{"formula": "alpha-quartz SiO₂", "sg": "P3₂21, #154", "case": "Si-site B adjacent to Si-site Ga (B_Si–Ga_Si), charge -1, spin 1/2, about C1 symmetry, nucleus: O with 1 B at 1.44 Å and 1 Si at 1.60 Å, 2.3 Å from the atom with the most spin", "xc": "PBEsol on HSE06 geometries", "isotropic hyperfine parameter a for ¹⁷O [MHz]": -11.5, "¹⁷O axial hyperfine parameter b with A∥ = a + 2b [MHz]": -21.4, "eQV_zz/h at the ¹⁷O nucleus [MHz]": -4.90, "N↑ − N↓ in the atom's Voronoi cell [electrons]": 0.131}
{"formula": "monoclinic HfO₂", "sg": "P2₁/c, #14", "case": "O-site P (P_O), charge 0, spin 1/2, on the O site with 3 Hf at a mean 2.08 Å, about C1 symmetry, nucleus: O with 4 Hf at 2.14 to 2.31 Å, 2.98 Å from the atom with the most spin", "xc": "r2SCAN on HSE06 geometries", "remark": "this charge is never the stable one; in a test radical the isotropic part was over 25% off the all-electron value", "isotropic hyperfine parameter a for ¹⁷O [MHz]": -15.3, "¹⁷O axial hyperfine parameter b with A∥ = a + 2b [MHz]": -3.63}